Simulation summary

Calculations on TaW2Mo in Immm with PET-OMat-S (machine-learned potential) yield a K0 of 261 GPa. With rVV10, we obtain for the neutral point defect Oᵢ in GaIn₇Se₇S in Pm (32-atom supercell, referenced to the pure elements) an energy of formation of -2.16 eV. Calculations on the point defect Zn_{Ag} in AgBaTeF in P4/nmm (1 out of 8) with DFT (PBEsol) yield a substitution energy E_sub of 1.11 eV. Calculations on the point defect Zr_{Sc} in AuScBa in P4/nmm (1 out of 8) with DFT (r2SCAN) yield an a-axis lattice constant of 4.885 Å, a cell parameter along the c axis of 7.590 Å, an average nearest-neighbor distance at the 4-coordinate dopant site of 2.775 Å and a relative change in volume per atom of 0.051 %. Calculations on an ultrathin sheet of Bi₂Sb₄S₄Te₅ in Cm (layer count 1) with HSE06+D3(BJ) (remark: doubtful: it includes the strain energy of another functional's geometry) yield an enthalpy of formation of -0.14 eV/atom. Calculations on the point defect In_{Ir} in IrFeCa₂O₆ in C2/m (1 out of 4) with DFT (PBEsol) (remark: not the ground state) yield an average DOS within approximately ±0.4 eV of the Fermi level of 0.554 states/eV per atom, a near-EF spin polarization of -35.45 %, a total spin moment per cell of 11.98 μB and a largest single-site spin moment (m_max) of 2.110 μB. With HSE06+D3(BJ), we obtain for the point defect N_{S} (next to 1 Ti) in Sn₃Ti₂S₆Se₄ in P-1 (1 out of 12) (remark: doubtful: it includes the strain energy of another functional's geometry) a substitution energy E_sub of 2.44 eV. Calculations on Ta2WMn in P4/mmm with DFT (PBEsol) yield an enthalpy of formation of -0.14 eV/atom. With HSE12, we obtain for the neutral point defect Hfᵢ in NbHf₂S₃Te₃ in P3m1 (supercell of 36 atoms) an average DOS within approximately ±0.4 eV of the Fermi level of 0.196 states/eV per atom. As measured, Rb2TiBr6 (Fm-3m) has a = 10.46 Å (K2PtCl6 type, X-ray powder diffraction). With DFT (r2SCAN), we obtain for vacancy-ordered double perovskite rubidium hexabromotitanate(IV) an a-axis lattice constant of 10.56 Å. With DFT (PBEsol), we obtain for Pb substituting for Sn in SnGe5Si2 in Pmm2 (1 in 4) an average DOS within approximately ±0.4 eV of the Fermi level of 0.047 states/eV per atom. Calculations on CaSrGe₄O₁₀ in P1 with DSH yield a median optical transition energy of 13.39 eV. With DFT (PBEsol), we obtain for the (110) Na₂KSb surface in Fm-3m (t_film = 8.2 Å) a γ_surf of 0.41 J/m². Calculations on a neutral Mn-on-Pt antisite (5-fold site) in Ba2MnPt3Sn4 in P-4m2 (30-atom cell, from the pure elements) with PET-OMat-S (machine-learned potential) yield an energy of formation of 1.90 eV. With DFT (PBEsol), we obtain for Rh₃Np in R-3m a polycrystalline transverse sound velocity of 2.336 km/s and an elastic-constant Debye temperature TD of 313.3 K. Calculations on the (11-20) surface of CoCuSn4 in R-3m (4.4 Å film) with hybrid DFT (HSE06) yield a calculated bandgap of 0.00 eV. Calculations on the (110) Zn₂Cu₄Y₃ surface in C2/m (t_film = 7.8 Å) with DFT (PBEsol) yield an average DOS within approximately ±0.2 eV of the Fermi level of 0.852 states/eV per atom. With vdW-DF-C09, we obtain for the (010) Bi₂CaO₄ surface in C2/m (t_film = 8.8 Å) a γ_surf of 1.13 J/m². With SevenNet-0+D3(BJ) (machine-learned potential), we obtain for the neutral point defect V_{Se} in PbK₂SSe in P-1 (30-atom supercell, referenced to the pure elements) (remark: doubtful: it relaxed to a cell whose proportions differ from the given one's by over 8%) an energy of formation of 1.43 eV. With DFT (PBEsol), we obtain for AlCoY₂ in P4/mmm (remark: without LO-TO splitting) a top zone-centre optical mode of 243 1/cm. With DFT (PBEsol), we obtain for a slab model of the (110) surface of AgFeZr₄ (approximately 9 Å thick, with Hf on the outermost Zr sites) a mean NN distance of 2.620 Å, a distance between the outermost atomic planes of 8.269 Å and a nearest-neighbour distance from a substitution site to the rest of the slab of 2.384 Å. Calculations on RuSc₂GeSi in C2/m with hybrid DFT (HSE06) yield a calculated bandgap of 0.00 eV. Calculations on the point defect Se_{Br} in KHBr₂ in I4/mcm (1 out of 16) with DFT (PBEsol) yield a calculated maximum gap around the Fermi energy of 3.493 eV and a calculated electronic gap between occupied and empty levels of 0.087 eV. With HSEsol, we obtain for the neutral point defect Vac_{V} (site 2 of 4) in GaV₈C₄ in P-1 (supercell of 26 atoms) an average DOS within approximately ±0.4 eV of the Fermi level of 0.395 states/eV per atom. With r2SCAN+rVV10, we obtain for a sheet of TlCdFBr2 in P21/m (1 layer) an electron affinity χ of 3.07 eV. With rev-vdW-DF2, we obtain for the (001) Pb₂SrF₆ surface in Immm (t_film = 18.6 Å) (remark: doubtful: it includes the strain energy of another functional's geometry) a γ_surf of 0.38 J/m². With DFT (r2SCAN), we obtain for the point defect P_{N} (site 7 of 8) in Ga₃In₅N₈ in Pm (1 out of 16) an a-axis lattice constant of 5.973 Å, a cell length b of 3.429 Å, a cell parameter along the c axis of 11.26 Å, an average nearest-neighbor distance at the 4-coordinate dopant site of 2.335 Å and a relative change in volume per atom of 3.646 %. Calculations on the point defect Ru_{In} in wolframite-type indium orthovanadate in P2/c (1 out of 8) with r2SCAN+rVV10 yield a total spin moment per cell of 1 μB and a largest single-site spin moment (m_max) of 0.716 μB. With DD-r2SCANH, we obtain for TiZrGe₂O₈ in Cm a calculated maximum gap around the Fermi energy of 5.600 eV and a calculated electronic gap between occupied and empty levels of 5.600 eV. With r2SCAN+SOC, we obtain for the (100) IrMg₂Si₂ surface in P4/mbm (t_film = 6.2 Å) a γ_surf of 1.56 J/m². With DFT (r2SCAN), we obtain for the (11-20) Ni₂CoIrSc₄ surface in R-3m (t_film = 11.1 Å) a mean NN distance of 2.635 Å, a film thickness measured between the outermost atomic centers of 9.042 Å and a shortest interatomic distance of 2.500 Å. With r2SCAN-L, we obtain for MoTa₂ in P4/nmm an average DOS within approximately ±0.2 eV of the Fermi level of 0.908 states/eV per atom.